First-principles data

Ba₃Ca (P4/mmm, No. 123) / r2SCAN meta-GGA / theoretical band gap 0.00 eV